DFT results

* zinc metasilicate ilmenite, nickel substituting for silicon, 1 in 14: PBEsol+DMFT max. long-lived d moment (PM state) 0.054 μB, maximum equal-time d-shell moment 1.174 μB
* BaRu2AsP [I4mm]: PBEsol+DMFT max. long-lived d moment (PM state) 0.051 μB, maximum equal-time d-shell moment 1.450 μB
* MgNi3 [P63/mmc], (0001) surface plane, 6.2 Å film: PBEsol+DMFT max. long-lived d moment (PM state) 0.331 μB, maximum equal-time d-shell moment 0.989 μB, mass enhancement m*/m 2.437
* CrMn2Ni [Fm-3m], vanadium substituting for chromium, 1 in 8: PBEsol+DMFT max. long-lived d moment (PM state) 1.868 μB, maximum equal-time d-shell moment 2.671 μB
* Ir3CoSi2 [Pmc21], (1 1 0) surface plane, 3.5 Å film: PBEsol+DMFT max. long-lived d moment (PM state) 1.211 μB, maximum equal-time d-shell moment 1.730 μB, mass enhancement m*/m 1.819
* Ti2FeCoSb2 [I-42d], neutral iron-site vacancy, 24-atom cell: PBEsol+DMFT max. long-lived d moment (PM state) 0.932 μB, maximum equal-time d-shell moment 1.871 μB
* LuMn2Ge2 [I4/mmm], (1 0 0) surface plane, 5.8 Å film: PBEsol+DMFT max. long-lived d moment (PM state) 2.965 μB, maximum equal-time d-shell moment 3.239 μB
* Mg2PdO4 [Cmmm]: PBEsol+DMFT max. long-lived d moment (PM state) 0.000 μB, maximum equal-time d-shell moment 1.095 μB
* paramelaconite (Cu4O3), zinc substituting for copper (4-fold site), 1 in 16: PBEsol+DMFT max. long-lived d moment (PM state) 0.845 μB, maximum equal-time d-shell moment 0.946 μB
* NdCoAsO [P4/nmm]: PBEsol+DMFT max. long-lived d moment (PM state) 0.308 μB, maximum equal-time d-shell moment 1.439 μB, mass enhancement m*/m 1.562
* Ti2AlC MAX phase, manganese substituting for aluminum, 12.5% Mn: PBEsol+DMFT max. long-lived d moment (PM state) 3.543 μB, maximum equal-time d-shell moment 3.688 μB
* Ta2Nb2VN5 [P-6m2], neutral niobium-site vacancy, 40-atom cell: PBEsol+DMFT max. long-lived d moment (PM state) 0.159 μB, maximum equal-time d-shell moment 1.696 μB
* Ti2Pt2NiCuZn2 [P-4m2], neutral nickel-site vacancy, 32-atom cell: PBEsol+DMFT max. long-lived d moment (PM state) 0.180 μB, maximum equal-time d-shell moment 1.627 μB
* VSn3S8 [R-3m]: PBEsol+DMFT max. long-lived d moment (PM state) 1.062 μB, maximum equal-time d-shell moment 1.894 μB
* hexagonal iron monogermanide, tantalum substituting for germanium (site 2 of 2), 1 in 18: PBEsol+DMFT max. long-lived d moment (PM state) 1.148 μB, maximum equal-time d-shell moment 1.967 μB
* anti-CdI2-type Ti2O [P-3m1]: PBEsol+DMFT max. long-lived d moment (PM state) 0.073 μB, maximum equal-time d-shell moment 1.575 μB